Simulation summary

Compound, Space group, System, Method, Static relative permittivity
Cd2GeSe4, I-42m, +0.8% biaxial strain in the (001) plane, r²SCAN, 9.7
Ca2CdSe2F2, "P-4m2, tetragonal", -, r²SCAN, 12.6